formula & symmetry & case & theory & result \\
\hline
MgBi$_2$O$_4$ & C2/m & at 1.5 GPa & HSE & longest distance from O to its first shell of neighbours 2.329 Å; change in volume -3.208 % \\
W3Si5C8 & P3m1 & - & GGA-PBEsol & volume 11 Å³ per atom \\
Ba$_5$SSe$_4$ & Immm & - & GGA-PBEsol & energy of formation -2.1 eV per atom \\
NiAl2 & Fm-3m & - & HSEsol & density of states within about 0.2 eV of the Fermi level 0.330 states/eV per atom; mean Fermi velocity 11.77 10⁵ m/s \\